We ran SG4 on Ag1 In1 Mg2 Se4 (Cm) and found that its formation energy is -0.72 eV/atom. We ran SevenNet-0 (machine-learned potential) on In2ScTi5Ag4 (I4/mmm) and found that its formation energy is -0.06 eV/atom. We ran DFT-r2SCAN on B1 Cu1 Hg1 S4 Zn1 (I4̄) and found that its formation energy is -0.53 eV/atom. When La1 O9 Sr3 Y3 (R3) is calculated with r²SCAN+D3(BJ)-ATM (remark: doubtful: it includes the strain energy of another functional's geometry), the formation energy is -3.47 eV/atom. When Cd2 Mg5 Te7 (R3m) is calculated with DFT (LDA), the formation energy is -0.69 eV/atom. We ran DFT-HSE06 on Pt2 Sr1 Y1 (Amm2) (remark: doubtful: it includes the strain energy of another functional's geometry) and found that its formation energy is -1.05 eV/atom. We ran SG4 on Sr2CuAgAl4Si2 (C2) and found that its formation energy is -0.32 eV/atom. When B2 In1 P3 (P3m1) is calculated with SevenNet-0 (machine-learned potential), the formation energy is -0.12 eV/atom. We ran DFT-r2SCAN on TiSSe (Pnma) and found that its formation energy is -1.30 eV/atom. We ran PBEsol+SOC on Ag1 Li1 (Fd3̄m) (remark: doubtful: it includes the strain energy of another functional's geometry) and found that its formation energy is -0.14 eV/atom. When In4 S3 (R3̄m) is calculated with DFT (LDA), the formation energy is -0.50 eV/atom. When Al2 In2 N3 Sb1 (C2) is calculated with PET-OMAD-S (machine-learned potential), the formation energy is -0.28 eV/atom. We ran DFT-PBEsol on Hf2 N4 Ti1 Zr1 (P6̄m2) and found that its formation energy is -1.82 eV/atom. When C2 Hf1 Ta1 (P4/mmm) is calculated with PET-OMAD-S (machine-learned potential), the formation energy is -0.89 eV/atom. We ran r²SCAN-L on Al1 Pt6 Ta1 (P4/mmm) and found that its formation energy is -0.69 eV/atom. We ran RPA@r²SCAN on N1 Y1 (P6₃/mmc) and found that its formation energy is -1.79 eV/atom. Experimentally, N1 Y1 (fcc, Fm-3m) has a formation enthalpy of -71.5 kcal/mol (298 K). When Cu2 Mg3 O6 Zn1 (Pm) is calculated with rVV10, the formation energy is -1.85 eV/atom. When Hg1 Te3 Zn2 (Imm2) is calculated with GAM, the formation energy is -0.23 eV/atom. We ran DFT-PBEsol on Pd1 Si2 (Fm3̄m) and found that its formation energy is -0.29 eV/atom. We ran r²SCAN-L on C2 Hf3 O1 (P3̄m1) and found that its formation energy is -1.65 eV/atom. When Al6 As4 P1 Sb1 (Pmm2) is calculated with DFT-PBEsol, the formation energy is -0.38 eV/atom. When Hf1 Nb3 Si4 Ta1 Ti1 (Pm) is calculated with DFT-r2SCAN, the formation energy is -0.79 eV/atom. When ordered CuGa₀.₂₅Al₀.₇₅ (P4/mmm) is calculated with MACE-MPA-0 (machine-learned potential), the formation energy is -0.11 eV/atom. When Al2 Be1 Se1 Te3 (P1) is calculated with WC (remark: doubtful: it includes the strain energy of another functional's geometry), the formation energy is -0.48 eV/atom. When ordered Ge₃.₅Si₁.₅C₂ (R3m) is calculated with DFT-r2SCAN, the formation energy is 0.51 eV/atom. We ran revTPSS on La1 O6 Sb1 Zr1 (P312) (remark: doubtful: it includes the strain energy of another functional's geometry) and found that its formation energy is -2.72 eV/atom. We ran DFT-r2SCAN on Ti4CuGa (I422) and found that its formation energy is -0.18 eV/atom. We ran PET-OMAD-S (machine-learned potential) on Mo7 Nb1 (Cmmm) and found that its formation energy is -0.04 eV/atom. We ran DFT-HSE06 on MgLa2 (Cmcm) and found that its formation energy is -0.11 eV/atom. We ran DFT (LDA) on C4 Cs1 K1 Na2 (Pmm2) (remark: doubtful: it includes the strain energy of another functional's geometry) and found that its formation energy is 0.33 eV/atom. When Sc2RhNi (P4/mmm) is calculated with PET-OMat-S (machine-learned potential), the formation energy is -0.74 eV/atom. When Ga1 La1 Zn1 (C2/m) is calculated with DFT-PBEsol, the formation energy is -0.55 eV/atom.